Within PBEsol, rock salt ZnO with Na on 8.33% of the cation sites and compensating vacancies on 4.17% of the O sites (stress-free, one quasi-random Zn44Na4O46 cell) (remark: the same calculation in r2SCAN+rVV10 missed its lab check) is found to have an energy relative to the wurtzite phase of 135.9 meV per formula unit.
Within LAK on r²SCAN geometries, an O atom (neighbours Zn at 1.98 Å (which has 4 O), In at 2.11 Å (6 O), In at 2.14 Å (3 O); 3.4 Å from the defect) at an O vacancy holding one H (charge 0; as H on metal; the missing O was bonded to 2 In and 1 Ga; nearest metals Ga at 1.6 Å, In at 1.7 Å, Ga at 3.3 Å, In at 3.4 Å and Zn at 3.5 Å) in amorphous In-Ga-Zn-O (In:Ga:Zn = 2:1:2) (remark: not checked against measurements; a learned potential made the glass; it may ionize in a larger cell; this form is never the stable one in HSE06) is found to have an isotropic hyperfine interaction constant of the ¹⁷O nucleus of -38.8 MHz, a ¹⁷O HFC tensor principal value of least magnitude of -26.8 MHz, an intermediate-magnitude principal value of the ¹⁷O hyperfine tensor of -27.2 MHz and a ¹⁷O hyperfine principal value (largest in magnitude) of -62.3 MHz.
the [WOCl$_2$(OH)(H$_2$O)$_2$]/[WCl$_2$(OH)$_3$(H$_2$O)]⁻ couple in aqueous solution was studied in PBE0-D3(BJ)/SMD//B3LYP-D4 with no outer waters and a literature proton hydration energy (remark: the same calculation in ωB97M-V/SMD missed its lab check; the method's mean absolute error on like measurements is 0.38 V), where its standard reduction potential on the SHE scale equals -0.71 V.
a dangling bond on an N atom bonded to two Si atoms close to the interface of nitrided SiO$_2$ with Si(110) (0.3 Å into the amorphous SiO2 from interface 2, total charge 0, reaction: N-H → bare N + H on a nearby anion) was studied in r2SCAN (remark: one path at one site in one model; the end is hardly a minimum; only H's modes are counted, with one too many at the saddle; not checked against measurements), where its ΔE$_{ZPE}$‡ (forward, H) equals -0.101 eV, its ZPE correction to the forward barrier (D) equals -0.072 eV, its zero-point vibrational energy correction to the reverse activation barrier, ordinary hydrogen (¹H) equals -0.090 eV, its zero-point vibrational energy correction to the reverse activation barrier, deuterium isotope equals -0.064 eV, its ZPE correction to the reaction energy (H) equals -0.012 eV and its ZPE correction to ΔE$_{rxn}$ with D in place of H equals -0.008 eV.
Zn_Al at the Al core of the 30° Shockley partial dislocation in aluminium arsenide (AlAs) (space group F$\bar{4}$3m) (Burgers vector 1/6⟨112⟩, line along ⟨110⟩, glide plane (111), core structure: glide set, with its core atoms paired along the line, one defect per 16.1 Å of line) was studied in HSE06 on r²SCAN geometries (remark: not checked against measurements; includes the potential of a charged line, which depends on the cell), where its core-site defect level (+1/-1) above bulk E$_v$ equals 1.46 eV.
Within CCSD(T)//ωB97X-D3(BJ), the oxidative addition RhCl(CO)(g) + PH$_3$(g) → RhH(PH$_2$)Cl(CO)(g) (remark: the same calculation in ωB97M-V missed its lab check on transition metals' reaction enthalpies) is found to have an enthalpy change from reactants to products at 298 K of -160.8 kJ/mol.
Within RPBE at r²SCAN's lattice, Ag on Zn's site next to Na on Zn's site in wurtzite ZnO (space group P63mc) (charge -1, Cs symmetry, atom: the defect's Na, with 4 O as neighbours) is found to have an Einstein frequency along the stiffest axis (all other atoms fixed) of 310 1/cm.
The point defect Mo$_{\mathrm{Zr}}$ in monoclinic zirconium oxide (space group P2$_1$/c) (q = 0, S = 1, approximate C1 symmetry) was studied in PBEsol on HSE06 geometries, where its N↑ − N↓ summed over all Mo atoms equals 1.50 electrons, its N↑ − N↓ summed over all O atoms equals 0.40 electrons and its N↑ − N↓ summed over all Zr atoms equals 0.10 electrons.
Within PBEsol, the band of the twist of CH2 bonded to C and N (mixed with the rock of CH3 bonded to C; the lower in wavenumber of 2 such; one mode per cell) at the reacting site before the step (O)2Hf(NEtMe)2* + H2O → (O)2Hf(NEtMe)(OH)* + HNEtMe (earlier: Hf(NEtMe)4 binds at O-H and loses NEtMe as HNEtMe, then the grafted group loses NEtMe as HNEtMe to another O-H) on amorphous SiO2 with 4.1 OH per nm² (1.5 nm² cell) (remark: not checked against measurements; one small patch, and a learned potential made the glass; rough, from few k-points) is found to have an IR band intensity per simulation cell (sum over both field directions parallel to the surface) of 1.9 km/mol.
Within LC-ωPBE-D3(BJ)/SMD//B3LYP-D4, aqueous Ti-O scission with F⁻ as the etching species (Ti(OH)$_2$F-OTi(OH)$_3$ cluster for TiO$_2$) (plus 3 explicit H2O, etchant conc. 1 M, route beginning with attachment of the incoming group to the metal) (remark: this method missed its lab check; includes the metal's uptake of water; the metal may hold too few waters; forms with a further bridge, which can be much lower, were left out) is found to have a Gibbs free energy of association of the separated reactants into the reactant complex at 25 °C of 6.5 kJ/mol, a relative Gibbs energy of TS1 (Ti-F formation, 25 °C, separated reactants taken as zero) of 20.6 kJ/mol and a relative Gibbs energy ΔG of INT2 (bond uncleaved, incoming non-water group bound to the metal, 25 °C, separated reactants as zero) of -15.0 kJ/mol.
Within B3LYP-D4/C-PCM, the aqueous-phase intermediate of the oxidation of SiH$_2$(GeH$_3$)-GeH$_3$, a SiGe cluster model, at its Si-Ge bond by the HO$_2$⁻ anion (2 further explicit waters, etchant at 1 mol/L, multistep oxidation; at this point: adduct) is found to have a distance between the central Si and the leaving Ge of 2.580 angstrom, a length of the new Si-O bond of 1.851 angstrom and an entering group–reaction centre–leaving group bond angle of 177 °.
Within rev-vdW-DF2, an isolated Nb adatom on H-covered Si(111) (H bound 1:1 to the top-layer Si atoms) (surface reaction allowed) (remark: the same calculation in r2SCAN+rVV10 missed its lab check; it reacts with the surface, and a lower structure may well be missing; the program warned about an electronic state) is found to have an E$_b$ = E$_{slab}$ + E$_{atom}$ − E$_{slab}$+atom of 4.34 eV.